r²SCAN+rVV10 predicts that FrAsH (C2/m, #12) has a mean Bader effective charge Q$_B$ of Fr of 0.74 e, a mean Bader effective charge Q$_B$ of As of -0.38 e and a mean Bader effective charge Q$_B$ of H of -0.36 e.
r2SCAN predicts that AgPd$_6$Se$_8$ (R$\bar{3}$, #148) has a V$_{zz}$ at the Ag nucleus of -7.03 ×10²¹ V/m² and an Ag-site field-gradient asymmetry parameter of 0.00.
HSE06 gives AcNiPuO6 (P312) a max abs(m) in Ni atomic spheres of 1.70 Bohr magnetons, a max abs(m) in Pu atomic spheres of 1.34 Bohr magnetons and a max abs(m) in O atomic spheres of 0.14 Bohr magnetons.
r2SCAN predicts that VCu$_2$Au$_8$ (C2/m, #12) has a V-projected spin moment magnitude from a calculation with spin-orbit coupling of 2.25 Bohr magnetons.
r2SCAN predicts that NpPd$_2$Si$_2$ (I4/mmm, #139) has a mean Bader effective charge Q$_B$ of Np of 1.56 e, a mean Bader effective charge Q$_B$ of Pd of -0.74 e and a mean Bader effective charge Q$_B$ of Si of -0.04 e.
r2SCAN predicts that LaZrCu$_2$ (P4/mmm, #123) has a V$_{zz}$ at the La nucleus of -19.8 ×10²¹ V/m², a La-site field-gradient asymmetry parameter of 0.00, a magnitude of e²qQ/h at the La site of 98.7 MHz, a highest zero-field quadrupole resonance frequency of the La nuclei of 21.2 MHz, a V$_{zz}$ at the Zr nucleus of 7.65 ×10²¹ V/m² and a Zr-site field-gradient asymmetry parameter of 0.00.
r²SCAN+rVV10 predicts that V$_2$Mo$_2$O$_{11}$ (R$\bar{3}$m, #166) has a mean Bader effective charge Q$_B$ of V of 2.44 e, a mean Bader effective charge Q$_B$ of Mo of 2.77 e and a mean Bader effective charge Q$_B$ of O of -0.95 e.
r2SCAN predicts that Mg$_4$Ni$_3$Sn$_8$ (P$\bar{4}$m2, #115) has a DOS at E$_F$ with SOC of 0.48 per eV per atom.
r2SCAN gives 6H-SiC (P6$_3$mc, #186) a C$_{11}$ of 523 GPa, a C$_{12}$ of 110 GPa, a C$_{13}$ of 51.7 GPa, a C$_{33}$ of 575 GPa and a C$_{44}$ of 175 GPa. Experimentally, SiC (P63mc) has a C11 of 500 GPa (6H, single crystal, 298 K, mixed polytype specimen, predominantly 6H), a C12 of 92 GPa (6H, 70 to 300 K), a C13 of 50 GPa (6H, single crystal), a C33 of 565 GPa (6H, single crystal) and a C44 of 169 GPa (6H, single crystal).
r²SCAN+rVV10 predicts that RbSrBeBr$_5$ (C2/c, #15) has an electron DOS effective mass of 0.39 m0, an effective density of states in the conduction band at 300 K of 6.1e+18 cm^-3, an energy distance from the lowest conduction band to the next of 0.61 eV, a hole effective mass m$_h$* of 4.6 m0, a m$_h$* (DOS) of 5.2 m0 and an effective DOS N$_v$ (T = 300 K) of 3e+20 cm^-3.
r2SCAN predicts that Ir$_3$Te$_4$Se$_2$ (C2/m, #12) has a spectral reflectance R(λ) at 450 nm of 51 %, a spectral reflectance R(λ) at 550 nm of 49 %, a spectral reflectance R(λ) at 633 nm of 48 % and a spectral reflectance R(λ) at 650 nm of 48 %.
r2SCAN gives Nb$_2$Ir$_2$InSb (I$\bar{4}$2d, #122) a calculated lowest direct bandgap including spin-orbit interaction of 0.56 eV.
r2SCAN gives Ca2CuZn3Ge4 (P-4m2) a Cu 3d electron count per atom (filled states) of 9.8, a centre of gravity of the occupied Cu 3d states with respect to the Fermi energy of -3.09 eV, a Zn 3d electron count per atom (filled states) of 9.9, a centre of gravity of the occupied Zn 3d states with respect to the Fermi energy of -7.80 eV, a Ge 4s electron count per atom (filled states) of 1.7 and a centre of gravity of the occupied Ge 4s states with respect to the Fermi energy of -8.60 eV.
r2SCAN gives SrYCu$_2$ (Amm2, #38) a PDOS(E$_F$) of strontium 4d orbitals per eV per atom of Sr of 0.65, a PDOS(E$_F$) of yttrium 4d orbitals per eV per atom of Y of 1.33 and a PDOS(E$_F$) of copper 3d orbitals per eV per atom of Cu of 0.070.
r²SCAN+rVV10 gives C$_{10}$H$_2$Ag$_4$O$_8$ (P2$_1$/c, #14) an effective electron mass in the b direction of 3.7 m0, a m$_e$* at 12° from a of 4.0 m0 and an electron effective mass at 12° from the normal to the ab plane of 15 m0.
r2SCAN predicts that Na$_2$UTiN$_4$ (P2/m, #10) has a VB1–VB2 splitting of 0.63 eV.